Formula & Case & Theory & ⟨d⟩ of the stretching bonds [Å] & Longitudinal interatomic force constant (Cartesian IFC) of the bond [eV/Å²] \\
\hline
Q³ α-cristobalite SiO$_2$(101) surface (4.9 SiOH nm⁻²) & band of the antisymmetric Si-O stretch of O bonded to two Si (one mode per cell) at the reacting site before the step O-SiMe3* + SiCl4 → O-SiCl3* + SiMe3Cl (earlier: SiMe3(NMe2) binds at O-H and loses NMe2 as HNMe2), computational cell 1.6 nm² in area & r2SCAN+rVV10 & 1.626 & 25.6 \\